Task: estimate the HSE result for Al2O3/Al0.25Ga0.75N(0001) interface with a nearby oxygen vacancy (1.1 Å into amorphous Al2O3 from interface 1, Ga face (0001) of Al0.25Ga0.75N against Al2O3, site bonded to 2 Al + 1 Ga) (remark: one site in one model; a metastable level; this method missed its lab check).
Answer: transition level above valence band of Al0.25Ga0.75N (+1/0) 2.60 eV, transition level below conduction band of Al0.25Ga0.75N (+1/0) 1.12 eV, transition level above valence band of amorphous Al2O3 (+1/0) 2.91 eV and transition level below conduction band of amorphous Al2O3 (+1/0) 2.53 eV

Q: What does HISS give for a dangling bond on an N atom bonded to two Al and one Ga, near Si3N4/polar-Al0.25Ga0.75N interfaces (1.0 Å inside Al0.25Ga0.75N from interface 2, Si3N4/Al0.25Ga0.75N on the (000-1) N face) (remark: one site in one model; the same calculation in HSE06 failed its lab check on Si and SiC)?
A: The transition level above valence band of Al0.25Ga0.75N (0/-1) is 1.90 eV.